Calculated properties

Compound	System	Functional	Remark	Binding energy of the Ru 3d5/2 photoemission line (zero at the Fermi level, calibrated using one measured line) [eV]	Ruthenium 3d5/2 core-electron binding energy shift (ΔCEBE) from the same level in the substrate [eV]	Initial-state part of BE(Ru 3d5/2) − BE(substrate Ru 3d5/2) [eV]	Ru 3d5/2 core-level shift from the substrate line (final-state part only) [eV]
H_fcc/Ru(0001) at θ_H = 1	surface Ru atom (bonded to 2 H and 9 Ru, and to Zr of the adsorbate; level with the adsorbate-free surface's top heavy atom; one of 2 alike) beside intact adsorbed Zr(NMe2)4, coverage 0.99 per nm²	r2SCAN ΔSCF on r2SCAN+rVV10 geometries	its lab check passed, but had no case like this; partly dissociated, with a bond stretched by over 18%; a bond of the surface opens	279.70	-0.29	-0.27	-0.02